Mo<sub>5</sub>WNb<sub>4</sub>(1 1 0) surface [P4/mmm], film thickness 6.8 Å | HSE06 | density of states within about 0.2 eV of the Fermi energy 0.921 states/eV per atom
NiCaCN(1 0 0) surface [P4/nmm], film thickness 5.1 Å | GGA-PBEsol (remark: doubtful) | density of states within about 0.2 eV of the Fermi energy 0.451 states/eV per atom